Computed values

1. α-cristobalite SiO2(101) with a single-silanol density of 4.9 nm⁻², band of the symmetric Si-O stretch of O bonded to two Si (mixed with the Si-C stretch of CH2 bonded to C and Si; skeletal bend at Si bonded to C and three O; one mode per cell) at the reacting site after the step O-H* + Si(nPr)(OMe)3 → O-Si(nPr)(OMe)2* + MeOH, in-plane cell area of 1.6 nm²: r2SCAN+rVV10 (remark: such values missed their lab check in r2SCAN+rVV10; the product may have lower forms; less sure, as it couples to atoms that were held) wave number (harmonic) 759 1/cm
2. hydroxylated monoclinic HfO2(-111), with 2.3 terminal OH and 2.3 bridging OH per nm², band of the C-H stretch of CH3 bonded to C (the lower in wavenumber of 2 such; one mode per cell) at the reacting site after the step O-H* + AlEt3 → O-AlEt2* + C2H6, 1.3 nm² cell: PBEsol (remark: such values missed their lab check in r2SCAN+rVV10; the product may have lower forms) wave number (harmonic) 2862 1/cm
3. bare Ir(111), band of the symmetric C-H stretch of CH3 bonded to Si (3 modes per cell) at the reacting site before the step SiMe3* → SiMe2* + Me* (earlier: SiMe3(NMe2) dissociates at its bond to NMe2), 1.0 nm² cell: rev-vdW-DF2 (remark: such values missed their lab check in r2SCAN+rVV10) intensity-weighted band center in the harmonic approximation 2904 1/cm
4. hydroxylated MgO(111), with 13.1 bridging OH per nm², band of the symmetric N-C stretch of CH3 bonded to N (3 modes per cell) at the reacting site after the step O-H* + Hf(NMe2)4 → O-Hf(NMe2)3* + HNMe2, 0.9 nm² cell: r2SCAN+rVV10 (remark: such values missed their lab check in r2SCAN+rVV10; the product may have lower forms) intensity-weighted band center in the harmonic approximation 962 1/cm, harmonic band position after H → D exchange 831 1/cm
5. AlN(10-10) with 1 ML NH2 atop surface Al and 1 ML H atop surface N (one per site), band of the N-H stretch of weakly hydrogen-bonded NH bonded to three Al (one mode per cell) at the reacting site before the step N-H* + N-Hf(NH2)3* → (N)2Hf(NH2)2* + NH3 (earlier: HfCl4 binds at N-H and loses Cl as HCl, then NH3 replaces the grafted group's Cl with NH2, releasing HCl (three times)), in-plane cell area of 0.9 nm²: rev-vdW-DF2 wave number (harmonic) 3280 1/cm
6. bixbyite In2O3 (Ia-3), Mo on In's site next to N on O's site, charge +1, C1 symmetry, local vibrational mode: the 2nd highest of 2, in a phonon gap: r²SCAN (remark: its lab check passed, but had no case like this; may lie within the host's longitudinal optical band) wave number within the harmonic approximation 273 1/cm, harmonic wavenumber after ¹⁴N → ¹⁵N isotopic substitution at the defect N atom 271 1/cm
7. β-Si3N4(0001) with 6.0 NH2 and 6.0 NH per nm², gain peak (mostly the symmetric N-H stretch of weakly hydrogen-bonded NH2 bonded to Si; the lower in wavenumber of 2 such) in the infrared difference spectrum (after less before, reacting groups only, field normal to the surface, 20 cm-1 line width) of the step N-H* + Mo(NtBu)2(NMe2)2 → N-Mo(NtBu)2(NMe2)* + HNMe2, 1.5 nm² cell: r2SCAN+rVV10 (remark: such values missed their lab check in r2SCAN+rVV10; the product may have lower forms) wave number (harmonic) 3456 1/cm
8. zinc-blende InP (F-43m), N on P's site next to O on P's site, charge +1, Cs symmetry, local vibrational mode: the highest of 6, mainly a stretch of In-N: HSE06 at r2SCAN's lattice (remark: the structure may be metastable in r2SCAN) vibrational wavenumber in the harmonic approximation using a cell with 64 sites and a single k point 499 1/cm
9. alpha-SnO (P4/nmm), N on O's site next to a vacancy of O, charge +1, C1 symmetry, local vibrational mode: the only one: PBEsol at r2SCAN's lattice (remark: its lab check passed, but had no case like this) wave number within the harmonic approximation 573 1/cm
10. diamond(111), with one H on each top C atom, band of the C-H stretch of CH bonded to three C (16 modes per cell), 0.9 nm² cell: PBEsol intensity-weighted band center in the harmonic approximation 2877 1/cm
11. CaF2 (Fm-3m), F vacancy next to substitutional O on the F site, charge +1, C2v symmetry, local vibrational mode: the only one: HSE06 at r2SCAN's lattice (remark: may lie within the host's longitudinal optical band) wave number within the harmonic approximation 456 1/cm
12. clean Si(001)-2×1, band of the symmetric Sn-H stretch of SnH2 bonded to Ge (one mode per cell) at the reacting site after the step SnH4(g) → SnH3* + H* (at neighbouring atoms of two dimers in one row (bare Si and bare Ge)), 2.4 nm² cell: rev-vdW-DF2 (remark: the product may have lower forms) wave number (harmonic) 1779 1/cm
13. Cu(100) with no preadsorbed species, band of the Cu-O stretch of O bonded to Cu and Mo (one mode per cell) at the reacting site after the step MoO2Cl2 → MoO2Cl* + Cl*, in-plane cell area of 1.0 nm²: r2SCAN+rVV10 (remark: such values missed their lab check in r2SCAN+rVV10; the product may have lower forms) wave number (harmonic) 324 1/cm
14. zincite (ZnO), O vacancy next to substitutional S on the O site, charge 0, Cs symmetry, local vibrational mode: the highest of 3, in a phonon gap: r²SCAN (remark: its lab check passed, but had no case like this) wave number within the harmonic approximation 353 1/cm, harmonic LVM frequency with the defect's S as S-34 instead of S-32 346 1/cm
15. Mo(110) with no preadsorbed species, band of the Mo-C stretch of CH3 bonded to Mo and Si (mixed with the skeletal bend at Si bonded to three C and three Mo; symmetric Mo-Si stretch of Si bonded to three C and three Mo; one mode per cell) at the reacting site before the step Cl* + SiMe3* → SiMe3Cl (earlier: SiMe3Cl dissociates at its bond to Cl), in-plane cell area of 1.1 nm²: PBEsol (remark: such values missed their lab check in r2SCAN+rVV10) wave number (harmonic) 330 1/cm
16. rutile GeO2 (P42/mnm), F on O's site next to N on O's site, charge 0, C2v symmetry, local vibrational mode: the 2nd highest of 2: r²SCAN (remark: its lab check passed, but had no case like this; may lie within the host's longitudinal optical band) wave number within the harmonic approximation 899 1/cm, harmonic wavenumber after ¹⁴N → ¹⁵N isotopic substitution at the defect N atom 876 1/cm
17. cubic Y2O3, H interstitial next to substitutional Si on the Y site, charge +2, C1 symmetry, local vibrational mode: the 7th highest of 7: r²SCAN (remark: its lab check passed, but had no case like this) wave number within the harmonic approximation 733 1/cm, harmonic LVM frequency ω with ³⁰Si instead of ²⁸Si as the defect Si atom 729 1/cm
18. diamond-cubic Ge (Fd-3m), Li interstitial next to Si at a substitutional site, at the measured lattice, charge +1, C2v symmetry, local vibrational mode: the highest of 6, shared by the defect's Si and Li: RPBE vibrational wavenumber in the harmonic approximation using a cell with 64 sites and a single k point 387 1/cm
19. wurtzite GaN (P6_3mc), substitutional B on the Ga site next to substitutional As on the N site, charge +1, Cs symmetry, local vibrational mode: the 3rd highest of 7, mostly of atoms other than the defect's B, in a phonon gap: RPBE at r2SCAN's lattice (remark: its lab check passed, but had no case like this) wave number within the harmonic approximation 504 1/cm
20. Ru(0001) with no preadsorbed species, gain peak (mostly the C-H stretch of CH3 bonded to Ru and Si; the lower in wavenumber of 2 such) in the infrared difference spectrum (after less before, reacting groups only, field normal to the surface, 20 cm-1 line width) of the step SiHMe3 → SiMe3* + H*, in-plane cell area of 1.0 nm²: r2SCAN+rVV10 (remark: such values missed their lab check in r2SCAN+rVV10; the product may have lower forms) wave number (harmonic) 2608 1/cm